Computed values

With r²SCAN, we obtain for Ga1 Lu1 O3 (P6_3cm, no. 185) a highest mode slope of 4.3 cm-1/GPa, a highest mode Gruneisen parameter of 1.10, a least Gruneisen parameter of modes from 50 cm-1 of 0.3 and a bulk modulus of 182 GPa.
Calculations on Ca3IrO6 (P21/c) with r²SCAN yield a highest mode slope of 5.1 cm-1/GPa, a highest mode Gruneisen parameter of 0.89, a least Gruneisen parameter of modes from 50 cm-1 of 0.1 and a bulk modulus of 129 GPa.